Computed values

When Cu2CoSiO5 [C2/m] (T/K = 300) is calculated with r²SCAN+U, the lattice thermal conductivity along the a axis is 3.8 W/(m K), the κ_ph ∥ b is 3.3 W/(m K) and the LTC along the c-axis is 5.6 W/(m K).

We ran DFT (r2SCAN) on Y3C4 [P4/mnc] (T/K = 600) (remark: metallic, and in good metals electrons carry most of the heat; the lattice part leaves out scattering by electrons, so may be too high) and found that its lattice component of thermal conductivity (κ_l) is 1.9 W/(m K), its lattice contribution to thermal conductivity in the isotopically pure limit is 1.9 W/(m K), its κ_lat (grain size 100 nm) is 1.6 W/(m K), its lattice heat diffusivity is 0.75 mm²/s, its volumetric heat capacity at constant volume is 2.49 MJ/(m³ K) and its anharmonic phonon line width in % of frequency (heat-capacity-weighted average) is 4.3.

When Ba2H3I [P-3m1] (T/K = 300) is calculated with DFT (r2SCAN), the lattice thermal conductivity along the a axis is 2.1 W/(m K), the κ_ph ∥ b is 2.1 W/(m K) and the LTC along the c-axis is 2.3 W/(m K).

We ran r²SCAN+rVV10 on Ba2MnS3 [Pnma] (T/K = 300) and found that its lattice component of thermal conductivity (κ_l) is 2.5 W/(m K), its lattice contribution to thermal conductivity in the isotopically pure limit is 2.5 W/(m K), its κ_lat (grain size 100 nm) is 1.7 W/(m K), its lattice heat diffusivity is 1.7 mm²/s, its volumetric heat capacity at constant volume is 1.45 MJ/(m³ K) and its anharmonic phonon line width in % of frequency (heat-capacity-weighted average) is 1.5.

We ran r²SCAN+rVV10 on PaOBr3 [C2/m] (T/K = 300) and found that its lattice component of thermal conductivity (κ_l) is 1.2 W/(m K), its lattice contribution to thermal conductivity in the isotopically pure limit is 1.2 W/(m K), its κ_lat (grain size 100 nm) is 1.1 W/(m K), its lattice heat diffusivity is 0.91 mm²/s, its volumetric heat capacity at constant volume is 1.33 MJ/(m³ K) and its anharmonic phonon line width in % of frequency (heat-capacity-weighted average) is 4.5.

When CaPtTeO6 [P312] (at 300 K) is calculated with DFT (r2SCAN), the lattice thermal conductivity along the a axis is 19 W/(m K), the κ_ph ∥ b is 19 W/(m K) and the LTC along the c-axis is 5.5 W/(m K).

When ReBr3 [R-3m] (T/K = 300) is calculated with r²SCAN+rVV10, the lattice component of thermal conductivity (κ_l) is 0.61 W/(m K), the lattice contribution to thermal conductivity in the isotopically pure limit is 0.61 W/(m K), the κ_lat (grain size 100 nm) is 0.47 W/(m K), the lattice heat diffusivity is 0.46 mm²/s, the volumetric heat capacity at constant volume is 1.32 MJ/(m³ K) and the anharmonic phonon line width in % of frequency (heat-capacity-weighted average) is 1.4.

When MnTiO4 [P21/c] (T/K = 300) is calculated with r²SCAN+U, the lattice component of thermal conductivity (κ_l) is 14 W/(m K), the lattice contribution to thermal conductivity in the isotopically pure limit is 14 W/(m K), the κ_lat (grain size 100 nm) is 9.6 W/(m K), the lattice heat diffusivity is 4.8 mm²/s, the volumetric heat capacity at constant volume is 3.02 MJ/(m³ K) and the anharmonic phonon line width in % of frequency (heat-capacity-weighted average) is 1.9.

We ran DFT (r2SCAN) on CaSc2O4 [Pnma] (at 600 K) and found that its lattice component of thermal conductivity (κ_l) is 3.7 W/(m K), its lattice contribution to thermal conductivity in the isotopically pure limit is 3.7 W/(m K), its κ_lat (grain size 100 nm) is 3.3 W/(m K), its lattice heat diffusivity is 1.1 mm²/s, its volumetric heat capacity at constant volume is 3.30 MJ/(m³ K) and its anharmonic phonon line width in % of frequency (heat-capacity-weighted average) is 4.4.

We ran DFT (r2SCAN) on Sr3BiO3Cl3 [Pnma] (T/K = 300) and found that its lattice component of thermal conductivity (κ_l) is 1.1 W/(m K), its lattice contribution to thermal conductivity in the isotopically pure limit is 1.1 W/(m K), its κ_lat (grain size 100 nm) is 0.90 W/(m K), its lattice heat diffusivity is 0.64 mm²/s, its volumetric heat capacity at constant volume is 1.66 MJ/(m³ K) and its anharmonic phonon line width in % of frequency (heat-capacity-weighted average) is 3.4.

When Cr4V2O9 [P-3c1] (at 600 K) is calculated with r²SCAN+U, the lattice thermal conductivity along the a axis is 9.0 W/(m K), the κ_ph ∥ b is 9.0 W/(m K) and the LTC along the c-axis is 9.1 W/(m K).

When Zr(AsO4)F [C2/m] (T/K = 600) is calculated with DFT (r2SCAN), the lattice thermal conductivity along the a axis is 2.8 W/(m K), the κ_ph ∥ b is 2.3 W/(m K) and the LTC along the c-axis is 2.4 W/(m K).